Calculated properties

atomic O adlayer on Al/Ru-terminated RuAl(110), surface cell area 1.01 nm² by optB88-vdW//rev-vdW-DF2 (remark: not checked against measurements; the surface itself rearranges; at best metastable in rev-vdW-DF2; may be far too high, as forms that rebuild the surface were set aside) -> average formation energy per adsorbed species at 15.8 per square nanometre, relative to O2 in the gas phase -3.08 eV